Formula, Symmetry, Theory, Remark, "Energy of mixing ΔE_mix (reference states: VPt and TaPt, both in space group Pmma) [meV atom⁻¹]"
monoclinic TaVPt₂ intermetallic, No. 12, rVV10, doubtful: it includes the strain energy of another functional's geometry, -3.120